DFT results

Compound, System, Theory, Remark, Result
hydrolytic cleavage of the indium–phosphorus bond of the InP model compound InCl2(H2O)-PH2 by H2O in an aqueous medium, "hydrolysis in pure water, 3 additional explicit water molecules", ωB97M-V/SMD//B3LYP-D4, "this method missed its lab check; the metal has fewer neighbors than in many solids, so may react far more easily than its film; the metal may hold too few waters; ωB97M-V's barriers on metals are below measured ones", maximum Gibbs energy rise from the reactants or any minimum to a later transition state at 25 °C 85.8 kJ mol⁻¹; log10 of the Eyring rate constant per bond (s⁻¹) in pure water at 25 °C -2.2
"cleavage of the Si–C bond in SiF3-CH3, a molecular model of low-k organosilicate glass, by the OH⁻ ion in water", "4 additional explicit water molecules, 1 M etchant, associative pathway, not the lowest path found", r2SCAN-D4/SMD//B3LYP-D4, this method missed its lab check, maximum Gibbs energy rise from the reactants or any minimum to a later transition state at 25 °C 124.5 kJ mol⁻¹
aqueous cleavage of the Si-Si bond of SiH(OH)-SiH2 in the ring SiH(OH)(SiH2)3 (a cluster model of amorphous silicon) by OH⁻, "extra explicit waters: 3, etchant: 1 M, mechanism: associative", PBE0-D3(BJ)/SMD//B3LYP-D4, this method missed its lab check, maximum Gibbs energy rise from the reactants or any minimum to a later transition state at 25 °C 56.1 kJ mol⁻¹; log10 of the per-bond transition state theory rate in s⁻¹ at 25 °C in 1 M etchant 3.0
the aqueous oxidation of the Si-H bond of Si(SiH3)(CH3)(OH)-H (a cluster model of silicon with carbon) by H2O2, "3 further explicit waters, etchant at 1 mol/L, an alternative to the lowest path found, one-step oxidation", ωB97M-V/SMD//B3LYP-D4, "this method missed its lab check; probably too high, as this functional overestimates saddles with a long O-O bond", maximum Gibbs energy rise from the reactants or any minimum to a later transition state at 25 °C 162.4 kJ mol⁻¹
"SiO2 etching by aqueous OH⁻ plus N(CH3)4⁺ (cluster Si(OH)2F-OSiH3, Si-O bond broken)", "3 more waters included explicitly, 1 mol dm⁻³ etchant with its components already associated, proceeds associatively", ωB97M-V/C-PCM//B3LYP-D4, this method missed its lab check, maximum Gibbs energy rise from the reactants or any minimum to a later transition state at 25 °C 41.3 kJ mol⁻¹; log10(k_Eyring/s⁻¹) per bond at 25 °C with 1 mol/L pre-associated etchant 5.6
H3O⁺-promoted hydrolysis of the Si–N bond of the Si3N4 model cluster Si(NHSiH3)(OH)2-NHSiH3 in water, "3 additional explicit water molecules, 1 M etchant, associative pathway, not the lowest path found", r2SCAN-D4/SMD//B3LYP-D4, this method missed its lab check; ωB97M-V's Si-N barriers are far below those from measured etch rates, maximum Gibbs energy rise from the reactants or any minimum to a later transition state at 25 °C 45.4 kJ mol⁻¹
the aqueous cleavage of the Si-O bond of Si(OH)2F-OSi(OH)3 (a cluster model of SiO2) by OH⁻, "1 further explicit water, etchant at 1 mol/L, an alternative to the lowest path found, associative path", LC-ωPBE-D3(BJ)/SMD//B3LYP-D4, "this method missed its lab check; with so few waters the separated reactants lie too high, so the etchant seems too reactive", maximum Gibbs energy rise from the reactants or any minimum to a later transition state at 25 °C 43.3 kJ mol⁻¹
"B-N bond breaking by acid hydrolysis (H3O⁺, aqueous) in the B(OH)2-NHSiH3 cluster model of SiBN", "3 additional explicit water molecules, 1 M etchant, associative pathway, not the lowest path found", LC-ωPBE-D3(BJ)/SMD//B3LYP-D4, this method missed its lab check, maximum Gibbs energy rise from the reactants or any minimum to a later transition state at 25 °C 55.0 kJ mol⁻¹
the aqueous cleavage of the Si-N bond of Si(NHSiH3)2(OH)-NHSiH3 (a cluster model of silicon nitride) by HF with acetic acid, "3 further explicit waters, etchant at 1 mol/L, its parts already together, associative path", ωB97M-V/SMD//B3LYP-D4, this method missed its lab check; ωB97M-V's Si-N barriers are far below those from measured etch rates, maximum Gibbs energy rise from the reactants or any minimum to a later transition state at 25 °C 32.2 kJ mol⁻¹; log10(k_Eyring/s⁻¹) per bond at 25 °C with 1 mol/L pre-associated etchant 7.1
the aqueous cleavage of the Si-N bond of SiF2-NH in the ring SiF2NH(SiH2NH)2 (a cluster model of silicon nitride) by HF, "3 further explicit waters, etchant at 1 mol/L, an alternative to the lowest path found, associative path", LC-ωPBE-D3(BJ)/SMD//B3LYP-D4, this method missed its lab check; ωB97M-V's Si-N barriers are far below those from measured etch rates, maximum Gibbs energy rise from the reactants or any minimum to a later transition state at 25 °C 58.9 kJ mol⁻¹
Si-N cleavage reaction in silicon nitride wet etching by aqueous OH⁻ (model cluster Si(OH)3-N(SiH3)2), "3 additional explicit water molecules, 1 M etchant, associative pathway, not the lowest path found", r2SCAN-D4/SMD//B3LYP-D4, this method missed its lab check; ωB97M-V's Si-N barriers are far below those from measured etch rates, maximum Gibbs energy rise from the reactants or any minimum to a later transition state at 25 °C 84.7 kJ mol⁻¹
aqueous-phase Ge–F hydrolysis of Ge(OH)3-F by H2O, associative reaction in pure water with 3 more waters included explicitly, ωB97M-V/C-PCM//B3LYP-D4, this method missed its lab check, maximum Gibbs energy rise from the reactants or any minimum to a later transition state at 25 °C 41.9 kJ mol⁻¹; log10 of the Eyring rate constant per bond (s⁻¹) in pure water at 25 °C 5.5
aqueous cleavage of the Si-O bond of Si(CH3)2-O in the ring Si(CH3)2O(SiH2O)2 (a cluster model of a low-k organosilicate) by acid hydrolysis with H3O⁺, "adduct-free direct pathway, 1 M etchant, 3 added explicit waters", PBE0-D3(BJ)/SMD//B3LYP-D4, "this method missed its lab check; probably too high, as the hydronium must stay beside the bond", maximum Gibbs energy rise from the reactants or any minimum to a later transition state at 25 °C 102.6 kJ mol⁻¹; log10 of the per-bond transition state theory rate in s⁻¹ at 25 °C in 1 M etchant -5.2
aqueous cleavage of the Si-O bond of Si(OSiH3)2(SiH3)-OSiH3 (a cluster model of silicon's native oxide) by water (helped by H3PO4), "3 additional explicit water molecules, 1 M etchant, associative pathway, not the lowest path found", ωB97M-V/SMD//B3LYP-D4, this method missed its lab check, maximum Gibbs energy rise from the reactants or any minimum to a later transition state at 25 °C 97.9 kJ mol⁻¹
aqueous cleavage of the Si-O bond of Si(CH3)3-OSi(OH)3 (a cluster model of a silylated oxide or low-k film) by F⁻ with NH4⁺, "3 more waters included explicitly, 1 mol dm⁻³ etchant with its components already associated, proceeds associatively", ωB97M-V/C-PCM//B3LYP-D4, this method missed its lab check, maximum Gibbs energy rise from the reactants or any minimum to a later transition state at 25 °C 89.2 kJ mol⁻¹; log10(k_Eyring/s⁻¹) per bond at 25 °C with 1 mol/L pre-associated etchant -2.8
aqueous cleavage of the B-O bond of B(OH)2-OSi(OH)3 (a cluster model of borosilicate glass) by water (helped by ethylenediamine), "extra explicit waters: 3, etchant: 1 M, mechanism: associative", LC-ωPBE-D3(BJ)/SMD//B3LYP-D4, this method missed its lab check, maximum Gibbs energy rise from the reactants or any minimum to a later transition state at 25 °C 48.7 kJ mol⁻¹; log10 of the per-bond transition state theory rate in s⁻¹ at 25 °C in 1 M etchant 4.3
aqueous cleavage of the Ge-Ge bond of GeH2(GeH3)-GeH3 (a cluster model of germanium) by HO2⁻ (keeping its O-O bond), "adduct-free direct pathway, 1 M etchant, 3 added explicit waters", LC-ωPBE-D3(BJ)/SMD//B3LYP-D4, this method missed its lab check; ωB97M-V's barriers for Ge and SiGe are far above those from measured etch rates, maximum Gibbs energy rise from the reactants or any minimum to a later transition state at 25 °C 115.6 kJ mol⁻¹; log10 of the per-bond transition state theory rate in s⁻¹ at 25 °C in 1 M etchant -7.5
Si-H cleavage reaction between the OH⁻ anion and SiGe in aqueous media (cluster model: Si(GeH3)F2-H), "3 additional explicit water molecules, 1 M etchant, associative pathway, not the lowest path found", ωB97M-V/SMD//B3LYP-D4, "this method missed its lab check; rough, as a constrained structure stands in for a saddle", maximum Gibbs energy rise from the reactants or any minimum to a later transition state at 25 °C 88.0 kJ mol⁻¹
Si-Si bond cleavage in Si(SiH3)3-SiH3 (a cluster model of silicon) by F⁻ in aqueous solution, "adduct-free direct pathway, 1 M etchant, 3 added explicit waters", r2SCAN-D4/SMD//B3LYP-D4, this method missed its lab check, maximum Gibbs energy rise from the reactants or any minimum to a later transition state at 25 °C 133.1 kJ mol⁻¹; log10 of the per-bond transition state theory rate in s⁻¹ at 25 °C in 1 M etchant -10.5
H3PO4-induced Si–O scission of Si(OSiH3)2(NH2)-OSiH3 (SiON cluster model) in water, "3 additional explicit water molecules, 1 M etchant, associative pathway, not the lowest path found", ωB97M-V/C-PCM//B3LYP-D4, this method missed its lab check, maximum Gibbs energy rise from the reactants or any minimum to a later transition state at 25 °C 62.4 kJ mol⁻¹
cleavage of the Si–N bond by HF in water for the Si(OH)3-NHCH3 cluster model of SiCN, "extra explicit waters: 3, etchant: 1 M, mechanism: associative", PBE0-D3(BJ)/SMD//B3LYP-D4, this method missed its lab check; ωB97M-V's Si-N barriers are far below those from measured etch rates, maximum Gibbs energy rise from the reactants or any minimum to a later transition state at 25 °C 21.9 kJ mol⁻¹; log10 of the per-bond transition state theory rate in s⁻¹ at 25 °C in 1 M etchant 9.0
aqueous cleavage of the Si-O bond of Si(OH)3-OPO(OH)2 (a cluster model of phosphosilicate glass) by water (helped by H3PO4), "extra explicit waters: 3, etchant: 1 M, mechanism: associative", ωB97M-V/SMD//B3LYP-D4, this method missed its lab check, "maximum Gibbs energy rise from the reactants or any minimum to a later transition state at 25 °C 40.6 kJ mol⁻¹; log10 of the per-bond transition state theory rate in s⁻¹ at 25 °C in 1 M etchant 5.7; common logarithm of the per-bond second-order rate constant k_2 in L mol⁻¹ s⁻¹ (Eyring theory, 25 °C, infinite dilution) 7.0"
Si–N scission reaction between F⁻ and a water-solvated silicon nitride cluster (Si(NH2)2F-NHSiH3), "extra explicit waters: 2, etchant: 1 M, mechanism: associative", DLPNO-CCSD(T)/CBS//B3LYP-D4 plus ωB97M-V/SMD solvation, this method missed its lab check; ωB97M-V's Si-N barriers are far below those from measured etch rates, largest free energy barrier at 25 °C measured from the reactants or any preceding on- or off-pathway minimum 81.8 kJ mol⁻¹; log10 of the per-bond transition state theory rate in s⁻¹ at 25 °C in 1 M etchant -1.5
aqueous Si-O scission with OH⁻ as the etching species (Si(OH)2F-OSiH3 cluster for SiO2), "3 additional explicit water molecules, 1 M etchant, associative pathway, not the lowest path found", r2SCAN-D4/SMD//B3LYP-D4, this method missed its lab check, maximum Gibbs energy rise from the reactants or any minimum to a later transition state at 25 °C 58.1 kJ mol⁻¹